crystal	symmetry	method	result
Fe3As	Pm-3m, cubic	DFT-HSE06	computed energy gap 0.00 eV
Ba2MgN6Si6O6	R-3, rhombohedral	DFT-r2SCAN	electron effective mass m* 0.56 m_e